{"formula": "BN", "sg": "F-43m", "case": "interstitial B, net spin 0 μB at charge +1 and 1 μB at charge 0, in a metastable form at charge 0", "xc": "HSE06", "mass-weighted lattice relaxation ΔQ between the +1 and 0 charge states [amu^½ Å]": 0.82, "maximum atomic displacement between charge states +1 and 0 [Å]": 0.18}
{"formula": "clean α-Al2O3(0001) surface", "case": "Ta atom (bonded to 5 F, and to 3 O of the surface) of intact adsorbed TaF5, coverage 0.73 per nm²", "xc": "HSE06 ΔSCF on r2SCAN+rVV10 geometries", "remark": "not checked against measurements; less sure, as electrons probably drifted into a level that the hole pulls down; less sure for a transition metal in a compound", "Ta 4f7/2 chemical shift referenced to the tantalum atom bonded to 5 F in the free TaF5 molecule [eV]": -2.65}
{"formula": "amorphous InGaZnO_x (In/Ga/Zn molar ratio 2/3/1)", "case": "O atom (bonded to 2 Ga and 1 Zn; to 2 Ga and 2 Zn without the defect; 1.77 Å from the defect) at an O vacancy (charge 0; the missing O was bonded to 2 Ga and 1 Zn; nearest metals Ga at 0.9 Å, Ga at 2.0 Å, Zn at 2.2 Å, Zn at 2.9 Å and Ga at 3.2 Å)", "xc": "LAK on r2SCAN geometries", "remark": "such values missed their lab check; a learned potential made the glass; includes a lasting rearrangement of the glass; the sign means little, as η is near 1", "electric quadrupole coupling constant C_Q of the O-17 nucleus [MHz]": 3.58}
{"formula": "MgZnO2", "sg": "Pmc21", "case": "Gd on Zn's site, an ordered alloy", "xc": "r2SCAN with HSE06 band edges", "remark": "a further charge may be stable; this method missed its lab check", "most positive thermodynamically stable charge state [e]": 1, "lower limit of the stable charge states [e]": 0.00}
{"formula": "amorphous gallium zinc oxide with an atomic Ga:Zn ratio of 1:5", "case": "Zn atom (neighbours O at 1.90, 1.92 and 1.92 Å; nearest metal Zn at 3.12 Å; 2.57 Å from the defect) at an O vacancy (charge +2; the missing O was bonded to 1 Ga and 3 Zn; nearest metals Zn at 2.0 Å, Zn at 2.4 Å, Zn at 2.6 Å, Ga at 2.6 Å and Zn at 3.0 Å)", "xc": "r2SCAN", "remark": "not checked against measurements; a learned potential made the glass; without the cell's charged background, about 0.2 eV higher per unit of positive charge; with the core hole its sign may differ", "initial-state contribution to the Zn 1s binding energy shift from the average over Zn atoms in the defect-free film [eV]": 0.83, "initial-state Zn 1s core-level binding energy shift relative to the same atom in the defect-free structure [eV]": 0.66}
{"formula": "organosilicate glass (SiCOH) in porous form (methyl:Si = 2:3, cell formula Si27C18O45H54)", "case": "one NO molecule", "xc": "rev-vdW-DF2 on r2SCAN+rVV10 geometries", "remark": "not checked against measurements; the glass is a bond-switching model; the search can miss sites where the gas takes an electron or reacts", "solution energy at the most stable site (relative to the free gas, negative if bound, median of 5 cells) [eV]": -0.24}
{"formula": "(101) surface of α-cristobalite SiO2 with a single-silanol density of 4.9 nm⁻²", "case": "etch step (*NH)SiF3 + HCl(g) → *NH2 + SiClF3(g) (HCl breaking the last Si-N back bond), 1.63 nm² cell", "xc": "HSE06-D3(BJ)//r2SCAN+rVV10 with a ωB97M-V cluster correction", "remark": "r2SCAN+rVV10 missed its lab check on barriers; a higher saddle may lie on the way; the reference surface relaxed to a lower form; the saddle covers only a later part of the step; the saddle covers only part of the step", "activation energy of the reverse reaction starting from the adsorbed products [eV]": 0.09}
{"formula": "o-phase Hf0.5Zr0.5O2 MIM stack with TiN(111) as both electrodes", "case": "added N atom (bonded to 3 Ti at 2.13 to 2.17 Å and 2 Zr at 2.17 to 2.27 Å; 1.4 Å outside the electrode's outer plane that the polarization points towards) at interstitial N (1.4 Å outside the electrode's outer plane that the polarization points towards) in a stack", "xc": "PBEsol ΔSCF on r2SCAN geometries", "remark": "atoms' shifts narrowly missed their lab check; one small model of the interface; the stack's own moments are left out", "N 1s BE (vs. EF, calibrated to one measured line) [eV]": 397.20, "N 1s binding energy shift with respect to the average peak position within the electrode without the defect [eV]": -0.12, "initial-state (IS) core-level shift ΔEIS of N 1s, with the mean binding energy inside the electrode of the defect-free system taken as zero [eV]": -0.15, "screening contribution to the N 1s binding-energy shift, referenced to the average inside the electrode of the defect-free stack [eV]": 0.03}
{"formula": "reaction Ni(dmap)2(g) + 2 Al(CH3)3(g) → Ni(s) + 2 Al(dmap)(CH3)2(g) + C2H2(g) + 2 H2(g)", "case": "dmap: 1-dimethylamino-2-propoxide", "xc": "ωB97M-V with measured sublimation enthalpies", "remark": "this method missed its lab check", "ΔH_298K for the reaction [eV]": -1.52}
{"formula": "reaction MoO(acac)2* → Mo(acac)2* + O* on Mo(111)", "case": "acac: acetylacetonate", "xc": "harmonic transition-state theory on optB88-vdW//rev-vdW-DF2", "remark": "the same calculation in rev-vdW-DF2 missed its lab check on barriers", "log10 of the forward rate constant in s⁻¹ at 200 °C": 5.6, "log10 of the forward rate constant in s⁻¹ at 300 °C": 6.8, "log10 of the forward rate constant in s⁻¹ at 400 °C": 7.7, "log10 of the backward rate constant in site⁻¹ s⁻¹ at 300 °C and unit coverages": 6.7}
{"formula": "Ru(0001) slab with an ordered (2×2) overlayer of O adatoms in threefold hcp positions (¼ monolayer)", "case": "C atom (bonded to 2 H and 2 C; one of 2 alike) of intact adsorbed BuOH, coverage 0.99 per nm²", "xc": "r2SCAN ΔSCF on r2SCAN+rVV10 geometries", "remark": "not checked against measurements", "initial-state part of the C 1s shift (relative to C bonded to 2 H and 2 C in gaseous BuOH, a mean over 2 such atoms, after adding the adsorbate-free surface's work function) [eV]": 0.87}
{"formula": "Si(100)-(2×1), with one H on each dimer atom", "case": "etch step (*Si)2(*SiH)Si• + HF(g) → (*Si)2(*SiH)SiF + H(g) (the dangling bond taking F from HF), 1.18 nm² cell", "xc": "r2SCAN+rVV10", "remark": "not checked against measurements", "energy of reaction for infinitely separated reactants and products [eV]": 0.14}